1. Zr<sub>2</sub>Ni<sub>2</sub>Ge (P4/mbm, #127): r2SCAN Im ε<sub>inter</sub> at ħω = 3 eV 21, Im ε<sub>inter</sub> at ħω = 5 eV 10
2. Y5BiTe4 (I4/mmm): r2SCAN+rVV10 Y 4d partial density of states at the Fermi level per eV per Y atom 0.91, Bi 6s partial density of states at the Fermi level per eV per Bi atom 0.006, Bi 6p partial density of states at the Fermi level per eV per Bi atom 0.094, Te 5s partial density of states at the Fermi level per eV per Te atom 0.009, Te 5p partial density of states at the Fermi level per eV per Te atom 0.083
3. NaNi4(PO4)3 (Pnnm): r2SCAN+U effective DOS N<sub>v</sub> (T = 300 K) 1.7e+20 per cm³, splitting between the top valence band and the next same-spin band 0.00 eV, absolute energy difference between the majority- and minority-spin VBMs 0.31 eV
4. GdTeBr (Pmmn): r2SCAN+rVV10 average spin moment per Gd atom including induced moments 7 Bohr magnetons
5. calcium pentafluoroaluminate (P2<sub>1</sub>2<sub>1</sub>2<sub>1</sub>, #19): r2SCAN splitting of the top two valence bands 0.00 eV
6. TaAuAl (I4mm): r2SCAN Im ε<sub>inter</sub> at ħω = 3 eV 19, Im ε<sub>inter</sub> at ħω = 5 eV 12
7. TlMnSnBr<sub>5</sub> (C2/c, #15): r2SCAN+U+rVV10 formation enthalpy -0.95 eV/atom
8. Na<sub>2</sub>Pb<sub>2</sub>Ge<sub>2</sub>O<sub>7</sub> (P-3, #147): r2SCAN number of electrons in occupied 6s states per Pb atom 1.7, occupied Pb 6s band center relative to the valence band maximum -5.47 eV, number of electrons in occupied 6p states per Pb atom 1.1, occupied Pb 6p band center relative to the valence band maximum -2.47 eV, number of electrons in occupied 4s states per Ge atom 0.5, occupied Ge 4s band center relative to the valence band maximum -7.01 eV
9. ZrMnNi4 (F-43m): r2SCAN formation enthalpy -0.40 eV/atom
10. Ba<sub>3</sub>RhO<sub>6</sub> (C2/m, #12): r2SCAN C44 33.6 GPa, C55 45.4 GPa, C66 3.4 GPa, C15 11.6 GPa, C25 -13.9 GPa, C35 -16.3 GPa
11. Y<sub>6</sub>ON<sub>5</sub> (C2/m, #12): r2SCAN Im ε<sub>inter</sub> at ħω = 3 eV 3.4, Im ε<sub>inter</sub> at ħω = 5 eV 3.5
12. Na<sub>3</sub>Cr<sub>2</sub>H<sub>9</sub> (P-3m1, #164): r2SCAN net magnetic moment μ 0.00 Bohr magnetons per atom
13. Sc<sub>5</sub>Ga<sub>2</sub>Al (I4/mcm, #140): r2SCAN ρλ along the worst axis 36.4 ×10⁻¹⁶ Ω m², transport spin polarisation 12 %
14. TlYbInTe<sub>3</sub> (Cmcm, #63): r2SCAN+rVV10 formation enthalpy -0.88 eV/atom
15. C<sub>16</sub>H<sub>16</sub>O<sub>14</sub>U (P-1, #2): HSE06 computed energy band gap 2.90 eV
16. monoclinic PbPtO4 (C2/m): r2SCAN+rVV10 average volume per atom 12.4 Å^3/atom